Computed values

[harmonic transition-state theory on r²SCAN+rVV10//rev-vdW-DF2] reaction Ni(CH2CHCH2)2* → Ni(CH2CHCH2)(CH2CHCH)* + H* on Ni-terminated δ-Ni2Si(100) (axes b < a < c) precovered with 2.9 N(CH3)2 per nm², 1.05 nm² cell (remark: the same calculation in rev-vdW-DF2 missed its lab check on clean surfaces' barriers; the layer rearranges into a higher form than its reference, and a lower one may exist; may be too fast, as any rise to the separated fragments isn't counted): log10 of the reaction probability per collision from the gas (300 °C, if the layer doesn't block it) = 0.0
[LC-ωPBE-D3(BJ)/SMD//B3LYP-D4 with no outer waters and a literature proton hydration energy] ionization equilibrium Hg(SO4)(H2O)5 ⇄ H⁺ + Hg(SO4)(OH)(H2O)2⁻ + 2 H2O in aqueous medium, ligand, in any protonation state: sulfate (remark: the same calculation in ωB97M-V/SMD missed its lab check; the method's mean absolute error on like measurements is 4.1 log units): pKa at 25 °C = -1.0
[r²SCAN+rVV10//rev-vdW-DF2] reaction CH3CH2I* → C2H5* + I* on Rh(111) precovered with 1.3 hfac per nm², 1.57 nm² cell, hfac: hexafluoroacetylacetonate (remark: the same calculation in rev-vdW-DF2 missed its lab check on clean surfaces' barriers; any barrier to entering the layer is left out; the slab's lower magnetic state isn't used; further bonds break past the saddle): energy of the transition state relative to the gas-phase reactant = -1.49 eV
[RPBE] a 3-atom Ru cluster on TiN(111), with a full layer of NH in the places of the next N, lowest form found, unreacted with the surface (remark: the same calculation in r2SCAN+rVV10 missed its lab check; a much lower form counts as reacted only by a slightly stretched bond; rests on an intact structure that is metastable against reacting with the surface; an idealized termination): energy per atom relative to the bulk metal = 3.13 eV, binding energy per atom against free atoms (positive if bound) = 2.84 eV